| compound | symmetry | functional | net spin moment [μB/atom] |
|---|---|---|---|
| Cs2PdSe16 | P-4b2 | r2SCAN+rVV10 | 0.00 |